Formula  Symmetry  Case  Method  Computed band gap Eg [eV]
trigonal PdPt2Te6 (11-20)  P-31m  slab thickness = 10.5 Å  HSE06  0.00
monoclinic Al3B2P4As (010)  Cm  slab thickness = 5.3 Å  HISS+SOC  0.84
orthorhombic AuPdCs2O4 (010)  Amm2  slab thickness = 13.0 Å  HSE06  0.00
LaInZnTe3  P21/m  -  HSE06  0.98
tetragonal V2La3N6 (101)  I4/mmm  slab thickness = 11.4 Å  HSE06  0.00
tetragonal GaZn3Ca (100)  I4mm  slab thickness = 6.3 Å  HSE06  0.00
Al2IrTi  -  thin film exposing the (100) face, ~8 Å thick, outermost Al replaced by Ge  HSE06  0.00
monoclinic Ca6SeTeS4  C2  -  HSE06  2.93
tetragonal Os2YSi2  I4/mmm  -  vdW-DF3-opt1  0.00
Pd2Se3  Pbcn  (010) surface, 9.8 Å film  HSE06  0.00
cubic SnRuVTi (110)  F-43m  slab thickness = 6.7 Å  HSE06  0.00
trigonal ZnBeTe2 (11-20)  P3m1  slab thickness = 4.1 Å  HSE12s  3.68